1. tetragonal (P42/nmc) HfO2 with uncompensated vacancies on 1.56% of the O sites, stress-free, Hf32O63 cell: r²SCAN+rVV10 mean BEC of Hf 5.24 e, mean BEC of O -2.66 e
2. monoclinic (P21/c) Hf0.5Zr0.5O2, clamped to the polar phase's (111) plane at 0% biaxial strain, in its own lowest orientation, one quasi-random Hf16Zr16O64 cell: r²SCAN+rVV10 (remark: the monoclinic phase is strongly distorted) mean BEC of Hf 5.24 e, mean BEC of Zr 5.31 e, mean BEC of O -2.64 e